When a Bi(Ge) center (next to 6 Se) in SnGeSSe3 [P3m1] (on 1 of 6 sublattice sites) is calculated with r²SCAN+rVV10, the computed energy gap between occupied and unoccupied states is 0.000 eV. We ran HLE16 on a neutral Te vacancy in W3MoS6Te2 [P-6m2] (36-atom cell) and found that its computed energy gap between occupied and unoccupied states is 0.000 eV. We ran HSE on an In(Cd) center in CdZn3S2Se2 [Cm] (on 1 of 4 sublattice sites) (remark: doubtful: a missing or small moment may come from starting with too little spin, or none) and found that its computed energy gap between occupied and unoccupied states is 0.000 eV. We ran HSE on a Bi(Te) center in AgIn3Sb2Te2 [P-4m2] (x_Bi = 12.5%) and found that its computed energy gap between occupied and unoccupied states is 0.000 eV. When perovskite YTiO3 is calculated with HSE12s, the computed energy gap between occupied and unoccupied states is 2.964 eV and the largest single-site spin moment (m_max) is 0.752 Bohr magnetons. In the lab, YTiO3 (Pnma) shows an ordered moment of 0.77 μB (powder, for Ti, low temperature, neutron diffraction). We ran rVV10 on an I(Se) center in P2Se [P21/m] (on 1 of 8 sublattice sites) and found that its computed energy gap between occupied and unoccupied states is 0.000 eV. When a Si(Al) center in InGa2AlSb4 [I-42m] (on 1 of 5 sublattice sites) is calculated with HSE, the computed energy gap between occupied and unoccupied states is 0.000 eV. When a neutral Al vacancy (next to 1 N) in Ga4Al3N3P4 [Cm] (42-atom cell) is calculated with LDA, the computed energy gap between occupied and unoccupied states is 0.000 eV. We ran HSE on Ni substituting for Mg in antifluorite Mg2Ge [Fm-3m] (1 in 32) (remark: doubtful) and found that its computed energy gap between occupied and unoccupied states is 0.089 eV and its total spin magnetic moment of the cell is 2 Bohr magnetons. We ran LDA on InSiTe3 [P-31m] and found that its computed energy gap between occupied and unoccupied states is 0.072 eV. We ran DD-r²SCANH on a S(Cl) center (12-fold site) in Ba2SrCl6 [P-62m] (x_S = 5.56%) and found that its computed energy gap between occupied and unoccupied states is 3.789 eV, its total spin magnetic moment of the cell is 1 Bohr magnetons and its largest single-site spin moment (m_max) is 0.518 Bohr magnetons. We ran B3PW91 on alpha-lead dioxide [Pbcn] (remark: doubtful) and found that its computed energy gap between occupied and unoccupied states is 0.104 eV. When Cd2Hg3ZnSe6 [P3m1] is calculated with optB86b-vdW, the computed energy gap between occupied and unoccupied states is 0.000 eV. We ran r²SCAN on YSc2In3Te6 [C2/m] and found that its computed energy gap between occupied and unoccupied states is 0.000 eV. We ran HISS+SOC on a Sn(Pb)⁰ center (next to 3 Se and 3 Te) in Pb2SnSe2Te [P3m1] (24-atom simulation cell) (remark: doubtful: the cells may differ in a second way, such as a distortion that only some of them made, so their differences needn't come from the stated change) and found that its computed energy gap between occupied and unoccupied states is 0.152 eV. We ran RS-DDH on a Cu(i)⁰ center in Rb2PdN2O4Cl2 [Cmce] (44-atom simulation cell) and found that its computed energy gap between occupied and unoccupied states is 2.166 eV, its total spin magnetic moment of the cell is 1 Bohr magnetons and its largest single-site spin moment (m_max) is 0.313 Bohr magnetons. We ran WC on Cd4Hg2SSe5 [R3] and found that its computed energy gap between occupied and unoccupied states is 0.000 eV. We ran revPBE0 on Bi substituting for Ag in chalcopyrite AgAlSe2 [I-42d] (1 in 8) and found that its computed energy gap between occupied and unoccupied states is 1.661 eV. When a neutral Cd interstitial in ScCd3InO6 [R3m] (44-atom cell) is calculated with GGA-PBEsol, the computed energy gap between occupied and unoccupied states is 0.000 eV. When Sb substituting for Zn in stannite Cu2ZnGeSe4 [I-42m] (1 in 4) is calculated with HSE, the computed energy gap between occupied and unoccupied states is 0.000 eV. When a Cr(Si) center in indium disilicate [Fd-3m] (on 1 of 8 sublattice sites) is calculated with HSE, the computed energy gap between occupied and unoccupied states is 2.316 eV, the total spin magnetic moment of the cell is 2 Bohr magnetons and the largest single-site spin moment (m_max) is 1.791 Bohr magnetons. We ran r²SCAN+rVV10 on a Br(Te) center (site 4 of 9) in InSb5Te9 [Cm] (x_Br = 11.1%) and found that its computed energy gap between occupied and unoccupied states is 0.000 eV. When a Sc(Pb)⁰ center in ScPb2BiO6 [P21/c] (40-atom simulation cell) is calculated with HSE, the computed energy gap between occupied and unoccupied states is 0.000 eV. We ran r²SCAN+D3(BJ)-ATM on a P(O) center in La2C2N4O [C2/c] (on 1 of 6 sublattice sites) and found that its computed energy gap between occupied and unoccupied states is 1.233 eV. When a Se(P) center (site 3 of 3) in In7NP6 [Cm] (on 1 of 12 sublattice sites) is calculated with TM, the computed energy gap between occupied and unoccupied states is 0.000 eV. When a Pt(W) center in strontium tungstate [C2/c] (on 1 of 4 sublattice sites) is calculated with B1WC, the computed energy gap between occupied and unoccupied states is 1.538 eV, the total spin magnetic moment of the cell is 2 Bohr magnetons and the largest single-site spin moment (m_max) is 0.628 Bohr magnetons. When a P(S) center (site 1 of 2) in GaAlS3 [R32] (on 1 of 24 sublattice sites) is calculated with revTPSS, the computed energy gap between occupied and unoccupied states is 0.334 eV. We ran rev-vdW-DF2 on a V(Se)⁰ center (site 4 of 7) in Hf4SSe7 [P3m1] (36-atom simulation cell) and found that its computed energy gap between occupied and unoccupied states is 0.000 eV. When Pb5Sn3Te8 [Cmmm] is calculated with LDA, the computed energy gap between occupied and unoccupied states is 0.000 eV. We ran HSE on a Te(Zn)⁰ center (next to 4 Te) in Zn2SeTe [Pmm2] (24-atom simulation cell) and found that its computed energy gap between occupied and unoccupied states is 0.000 eV, its total spin magnetic moment of the cell is 0.000 Bohr magnetons and its largest single-site spin moment (m_max) is 0.000 Bohr magnetons. We ran HSE06+D3(BJ) on a Bi(Te) center (site 1 of 3) in In8Te3Se4S [Pm] (on 1 of 6 sublattice sites) and found that its computed energy gap between occupied and unoccupied states is 0.000 eV. When As substituting for Zn in Zn2SiO4 [I-42d] (1 in 8) is calculated with HSE, the computed energy gap between occupied and unoccupied states is 2.065 eV, the total spin magnetic moment of the cell is 1 Bohr magnetons and the largest single-site spin moment (m_max) is 0.421 Bohr magnetons.